First-principles data

Q: What does r2SCAN give for Ba$_{5}$Zn$_{6}$ in No. 65?
A: The formation enthalpy is -0.17 eV per atom.